We ran HISS + transition-state theory with a kT/h prefactor on an O vacancy near the interface of amorphous Al2O3 on β-Ga2O3(-201) (1.1 Å into the β-Ga2O3 from interface 1, total charge +1, reaction: H in the O vacancy → the vacancy + H on a nearby anion) (remark: one path at one site in one model; the products have a lower arrangement; not checked against measurements) and found that its log10(k$_{reverse}$ [s⁻¹]) at 125 °C, incl. ZPE is 9.4 and its log10(k$_{reverse}$ [s⁻¹]) at 400 °C, incl. ZPE is 11.1.
We ran transition-state theory on HSE06-D3(BJ) on r2SCAN+rVV10 geometries on O$_2$/graphene (one molecule, free-standing sheet, one C6 ring missing, 6 rim C replaced by N) (remark: not checked against measurements; rough, by a factor of ten or more; no tunnelling) and found that its decadic logarithm of the sheet penetration rate (s⁻¹ per opening, from free gas at 1 bar, 25 °C) is 1.7 and its decadic logarithm of the sheet penetration rate (s⁻¹ per opening, from free gas at 1 bar, 400 °C) is 3.7.
We ran RPBE//rev-vdW-DF2 on the reaction Zn(C2H5)F* → ZnF* + C2H5* on W(110) (remark: no saddle, as the path falls straight to the products; further bonds break past the saddle) and found that its barrier along the proposed path, relative to the gas-phase reactant is -0.83 eV.
When the gas-phase dissociation GeH2Ph⁻ → GeHPh⁻ + H is calculated with ωB97M-V//ωB97X-D3(BJ) (remark: not checked against measurements), the dissociation energy D_0 is 2.91 eV.
When an additional In atom in carbon-doped oxide (SiCOH) with one methyl per Si atom (charge q = +2, E$_F$ − E$_{VBM}$ = E$_g$/2, mean of the per-cell minimum-energy sites) is calculated with HSE06 on r2SCAN geometries (remark: not checked against measurements; the glass is a bond-switching model), the solution energy with a gas-phase In atom as reference is 2.44 eV.
When the etch step (*N)(*O)2Si(NH2) + HF(g) + H2O(g) → (*N)(*O)2SiF + H2O(g) + NH3(g) (HF replacing NH2, with H2O as the proton's relay) on amorphous Si2N2O with 1.7 NH2, 3.4 OH and 3.4 NH per nm² (at the Si that starts bonded to O at 1.63, O at 1.64, N at 1.71 and N at 1.72 Å, whose 1.71 Å bond breaks, 1.18 nm² cell) is calculated with RPBE//r2SCAN+rVV10 (remark: r2SCAN+rVV10 missed its lab check on barriers; its edge-sharing tetrahedra may be unusually reactive; one patch of a glass that a learned potential made; one site of one small amorphous model; the surface is metastable, as it has a lower form), the barrier height ΔE‡ above the adsorbed pre-reaction complex is 0.73 eV, the ΔE‡ measured from the separated reactants is -0.01 eV, the E$_a$,rev (from adsorbed products) is 1.40 eV and the effective barrier (largest energy rise from an earlier to a later state along the pathway, including desorption) is 0.73 eV.
We ran RPBE//rev-vdW-DF2 on RuF adsorbed on the Ru(0001) surface precovered with 9.8 × 10^14 NH/cm² (1.02 nm² of surface per periodic cell) (remark: the same calculation in rev-vdW-DF2 missed its lab check on clean surfaces) and found that its E$_{form}$ (ref. Ru(s), HF(g), H$_2$(g)) is 1.39 eV and its change in E$_{ads}$ with respect to the pristine surface (positive = less strongly bound) is 1.13 eV.
When the ligand transfer F* + GeCl4 → Cl* + GeFCl3, which hands Cl to a top Ga atom (originally bonded to 3 F and 2 O) on fluorinated β-Ga2O3(010), with 11.6 F per nm² (1.37 nm² cell) is calculated with r2SCAN+rVV10 (remark: the surface is metastable, as it has a lower form), the TS Bader partial charge on the reacting Ga atom is 2.05 e, the TS Bader partial charge on the reacting F atom is -0.74 e, the TS Bader partial charge on the reacting Ge atom is 2.06 e and the TS Bader partial charge on the reacting Cl atom is -0.52 e.
We ran r2SCAN+rVV10 on the etch step (*O)2Si(OH)2 + HF(g) + NH3(g) → (*O)SiF(OH)2 + *OH + NH3(g) (HF breaking the Si-O back bond, with NH3 as the proton's relay) on hydroxylated α-quartz SiO$_2$(0001) with 9.7 geminal silanols per nm² (simulation cell with a 1.44 nm² cross-section parallel to the surface) (remark: this method missed its lab check on barriers; a better way to the gas may need less; a lower path may exist) and found that its overall activation energy with desorption included, taken as the largest climb from any state to a later one is 1.68 eV.
We ran transition-state theory on PBEsol with r2SCAN+rVV10's prefactor on a single Mo adatom on the Ag(110) surface (remark: the same calculation in r2SCAN+rVV10 missed its lab check on barriers; the adatom is metastable, as it's lower once it enters or rearranges the surface; the prefactor is assumed, and may be tenfold off) and found that its exchange rate per path with a surface atom at 25 °C is 2e+09 s⁻¹, its exchange rate per path with a surface atom at 100 °C is 8.7e+09 s⁻¹, its exchange rate per path with a surface atom at 250 °C is 4.7e+10 s⁻¹ and its exchange rate per path with a surface atom at 400 °C is 1.2e+11 s⁻¹.
We ran ωB97M-V//r2SCAN+rVV10 on the reaction La* + Hhfac(g) → La(hfac)* + H* (on O) at a top La atom (originally bonded to 6 O) on clean (0001) face of hexagonal-phase La$_2$O$_3$ (simulation cell with a 1.20 nm² cross-section parallel to the surface) (remark: not checked against measurements) and found that its ligand uptake energy (negative = exothermic) is -2.45 eV.
We ran r2SCAN-D4//ωB97X-D3(BJ) on the gas-phase reaction Hf(CH3O)(MeCp)2(CH3) + Si(NH2)4 → Hf(NHSi(NH2)3)(MeCp)2(CH3) + CH3OH (second reactant: a molecular model of an amino group; surface modeled: silicon nitride) (remark: not checked against measurements; the saddle lies below the separated products) and found that its singlet TS enthalpy relative to isolated reactants (T = 298 K) is 56.4 kJ mol⁻¹.
We ran r2SCAN molecular dynamics on the recoil ejection of S from the surface of monolayer of MoS2, with one top S in 16 missing (outermost surface S, 3-fold coordinated to Mo, one run after a 6.603 eV kick straight out along the normal, lateral cell area 1.40 nm², 0 K) and found that its height of the S atom above its initial position at 8.73 fs is 0.53 Å, its height of the S atom above its initial position at 19.5 fs is 1.05 Å, its height of the S atom above its initial position at 34.84 fs is 1.57 Å, its height of the S atom above its initial position at 54.41 fs is 2.01 Å and its height of the S atom above its initial position at 84.14 fs is 2.54 Å.
We ran PBE0-D3(BJ) on the gas-phase reaction TiCl3(NEt2) → TiCl3(NHEt) + C2H4 (remark: not checked against measurements) and found that its 298 K reaction enthalpy is 100.9 kJ mol⁻¹ and its reaction entropy at 298 K and 1 bar is 169 J/(mol K).
We ran RPBE on rescaled rev-vdW-DF2 geometries on Al/Co-terminated CoAl(110) with one outermost Al atom replaced by Zn (remark: the same calculation in rev-vdW-DF2 missed its lab check on pure metals) and found that its E$_{sub}$ (Zn replacing Al, solid Zn and Al as references) is 0.90 eV and its impurity segregation energy, E(this site) − E(same site type 4.1 Å deep) is -0.31 eV.
When gaseous [B(OtBu)3]2 is calculated with PBE0-D3(BJ), the d(B-O), centre to ligand is 1.365 Å, the IAO net atomic charge on the central boron atom is 0.64 e, the Bader charge of the central B atom is 2.38 e and the r(M···M) between the two central atoms is 4.775 Å.
When a Zn atom (bonded to 4 O at 1.92 to 2.16 Å) in InGaZnO$_4$ in a low-density amorphous state at 5.24 g/cm³ (pristine, quenched model 8) is calculated with r²SCAN (remark: such values missed their lab check; a learned potential made the glass; the sign means little, as η is near 1), the ⁶⁷Zn quadrupolar coupling constant C_Q is -19.7 MHz and the electric-field-gradient (EFG) asymmetry η is 0.93.
When the gas-phase reaction CH3CH(CH3)NC(CH3)NC(CH3)CH3 → CH3C(CH3)NC(CH3)N + CH3CHCH3 is calculated with optB88-vdW//PBE0-D3(BJ) (remark: not checked against measurements), the ΔH$_r$(T = 298 K) is 304.9 kJ mol⁻¹.
We ran rev-vdW-DF2 on the band of the bend of H bonded to Ge and Si (mixed with the bend of GeH bonded to two Si; the lower in wavenumber of 2 such; one mode per cell) at the reacting site after the step H* + H* → H2(g) (with both atoms from the first of two neighbouring top atoms that aren't dimerised (SiH-H and GeH-H); each site atom also has an outer H) on H-covered Si(001)-2×1 (2.4 nm² cell) (remark: the product may have lower forms) and found that its wave number (harmonic) is 572 cm-1.
We ran ωB97M-V/SMD//B3LYP-D4 on the first intermediate in the aqueous cleavage of the Si-O bond of Si(OSiH3)2F-OSiH3 (a cluster model of SiO2) by HF with acetic acid (3 further explicit waters, etchant at 1 mol/L, its parts already together, associative path; at this point: adduct) and found that its WBI(Si–O_leaving) is 0.69, its IAO net charge q(Si) of the central atom is 1.93 e and its leaving-oxygen IAO charge is -1.02 e.
We ran ωB97X-D3(BJ) on gaseous RuBr(CO)4 (name: bromotetracarbonylruthenium) and found that its maximum C-Ru-C angle is 166 degrees.
We ran PBEsol on the P42/nmc tetragonal modification of HfO$_2$ (on a (111) polar-phase template at 0% epitaxial strain, each phase in its own minimum-energy orientation) (remark: the same calculation in r2SCAN+rVV10 missed its lab check; functionals disagree widely) and found that its average clamped static dielectric constant is 87.6, its static ε$_{zz}$ at fixed strain, z along the film normal and the fourfold axis at about 55° to z is 103.1, its lowest eigenvalue of the clamped static dielectric tensor is 17.9, its intermediate principal value of the clamped static dielectric tensor is 96.1 and its largest principal low-frequency dielectric constant, clamped (fixed strain) is 148.7.
When 2H-WS$_2$:Br (P63/mmc, [Br] = 5.7×10²⁰ cm⁻³, 1.56% of S sites) (bulk layered structure, periodically repeated neutral impurities, r2SCAN+rVV10 lattice of the pure host, spin-orbit coupling not included) is calculated with r2SCAN on r2SCAN+rVV10 geometries (remark: the same calculation in HSE06 missed its lab check; the sampled k-points may miss some valleys), the optical effective mass for the same electron doping modelled by a uniform neutralising background instead of dopants is 0.602 m₀ and the bare plasma energy of the jellium-doped host at the same electron density is 1.15 eV.
When gaseous XeF (name: xenon monofluoride) is calculated with ωB97M-V//ωB97X-D3(BJ), the ΔE for relaxation of the anion from the neutral geometry to a weakly bound fragment complex is -0.40 eV.
When layered hexagonal (held flat) ZnO (clamped to the wurtzite phase's (0001) plane at 0% biaxial strain) is calculated with r2SCAN+rVV10 (remark: not checked against measurements), the a lattice parameter is 3.225 Å and the unit-cell edge c is 4.827 Å.
We ran r2SCAN-D4//PBE0-D3(BJ) on gaseous NiHI and found that its E$_{BS}$ − E$_T$ (broken-symmetry singlet vs triplet) is 41.5 kJ mol⁻¹.
When thermal ALD of Ir on Ir(111) from Ir(Me-amd)(CO)2, then O2, then NH3 (doses: 10 Pa for 2 s then 100 Pa for 10 s then 100 Pa for 10 s, with 5 s purges, Me-amd: N,N'-dimethylacetamidinate) is calculated with a mean-field microkinetic model on rev-vdW-DF2 (worse than guessing on published processes) (remark: this model missed its lab check; the model has no sink for the precursor's carbon, so any that stays limits growth; no sign that the precursor is stable; rests on which adsorbates are assumed to crowd each other; the precursor may go on decomposing, so the real window may end far lower; the film may be impure; by-products leave only because the model's crowding weakens their binding; near this end, the outcome rests on a by-product's vapour pressure, which is very unsure), the high-temperature end of the ALD window for a scan from 50 to 400 °C is 300 °C.
When silicon (space group Fd-3m) substitutionally doped with carbon to 2.3×10²⁰ atoms/cm³ (0.463 atomic percent) (periodically repeated neutral dopants, lattice constants fixed at the undoped r2SCAN values, no SOC) is calculated with r²SCAN (remark: not checked against measurements), the v$_{doped}$/v$_{undoped}$ (conduction band velocity, supercell folding corrected, at the filling level for one electron per dopant) is 0.97, the retained spectral weight (unfolded conduction band, at the level for 1 electron/dopant) is 98 %, the C-projected weight of the conduction band at the E$_F$ expected for one electron per dopant is 1.0 % and the projected weight of the undoped conduction band on the atom to be replaced, at the level one electron per dopant would reach is 0.5 %.
We ran r²SCAN on a Zn atom (bonded to 4 O; 3.02 Å from the defect) at an O vacancy holding two H (charge 0; as two H on metals; the missing O was bonded to 1 In and 3 Zn; nearest metals Zn at 1.8 Å, In at 2.1 Å, Zn at 2.1 Å, Zn at 2.6 Å and Zn at 3.5 Å) in amorphous In-Ga-Zn-O (In:Ga:Zn = 1:1:2) (remark: not checked against measurements; a learned potential made the glass; with the core hole its sign may differ) and found that its initial-state Zn 1s core-level binding energy shift relative to the Zn average in the defect-free film is -0.24 eV and its initial-state chemical shift of the Zn 1s XPS binding energy from the same atom's defect-free value is -0.04 eV.
When gaseous NbCl5(NH3)⁻ (doublet, anion of: amminepentachloroniobium) is calculated with ωB97X-D3(BJ), the maximum bond angle θ(Cl-Nb-N) is 174 degrees.
When an In atom (bonded to 4 O; 3.40 Å from the defect) at an O vacancy holding two H (charge 0; as two H on metals; the missing O was bonded to 3 In and 1 Ga; nearest metals Ga at 1.9 Å, In at 2.2 Å, In at 2.3 Å, In at 2.5 Å and In at 3.4 Å) in amorphous ternary oxide containing indium and gallium in a mole ratio of 2 to 1 is calculated with LAK on r2SCAN geometries (remark: such values missed their lab check, which had only other elements; a learned potential made the glass), the ¹¹⁵In quadrupole coupling C_Q (eQV_zz/h) is 113 MHz.
We ran r2SCAN+rVV10 on rescaled rev-vdW-DF2 geometries on sulfur interstitial in the subsurface region of RuAl(100) (Al-terminated) (S areal density 1.4 nm⁻², energetically preferred site between 2.15 and 4.3 Å deep) (remark: the same calculation in rev-vdW-DF2 missed its lab check on pure metals) and found that its absorption energy (S referenced to gas-phase H$_2$S − H$_2$, negative = exothermic) is 2.87 eV and its E$_{rel}$ with respect to S_ads is 4.77 eV.